Simulation summary

## epsilon-dititanium nitride(101) surface in P4_2/mnm, 5.1 Å film
HSE results
remark: doubtful: it includes the strain energy of another functional's geometry
surface energy σ: 2.65 J m-2

## tetragonal YRu4P2(001) surface in P4_2/mnm, 9.4 Å film
HSE12s results
remark: doubtful: it includes the strain energy of another functional's geometry
surface energy σ: 2.44 J m-2